Simulation summary

formula; space group; functional; remark; excess enthalpy over a mechanical mixture of Fmmm CoNiB and Fmmm CoPtB [meV/atom]
Co4Ni3PtB4; Amm2; GGA-PBE; doubtful: it includes the strain energy of another functional's geometry; -13.13